Computed values

In atom at the [12̄10]-axis symmetric tilt grain boundary on the (101̄2) plane of hcp Ru, most stable site, one solute atom per 0.69 nm²
functional: DFT-r2SCAN
shortest In-Ru distance from the solute: 2.66 Å
q_Bader of the In solute: 0.60 e
Voronoi cell volume of the In solute: 16.0 Å3